[transition-state theory on HSE06-D3(BJ)//r2SCAN+rVV10 (no better than guessing on published processes)] amorphous Si3N4 with NH2 and NH site densities of 4.3 and 4.3 nm⁻², respectively, vs. amorphous SiO2 with an OH site density of 4.1 nm⁻², initial uptake of tricarbonyl(trimethylenemethane)ruthenium after the inhibitor acetylacetone (enol) (100 Pa; a full layer wherever it stays), precursor partial pressure 10 Pa (remark: r2SCAN+rVV10 missed its lab check on sticking probabilities; first steps on ideal surfaces, not a film's selectivity; one patch of a glass that a learned potential made; the limits are for a further step that takes 1 s or no time; the reference surface relaxed to a lower form; the slab has a lower form; this approach missed its lab check on selectivity): lower bound on log₁₀(r_Si3N4/r_SiO2) at 150 °C = -5.6, lower bound on log₁₀(r_Si3N4/r_SiO2) at 250 °C = -6.3, lower bound on log₁₀(r_Si3N4/r_SiO2) at 350 °C = -5.0, upper end of the estimated range of log10 of the Si3N4-to-SiO2 uptake rate ratio at 150 °C = -2.3, upper end of the estimated range of log10 of the Si3N4-to-SiO2 uptake rate ratio at 250 °C = 0.5, upper end of the estimated range of log10 of the Si3N4-to-SiO2 uptake rate ratio at 350 °C = 2.7